[HISS] BaZnO2 [P3121]: computed bandgap = 4.7 eV
[HSE06] KAsF6 [R-3]: computed bandgap = 8.1 eV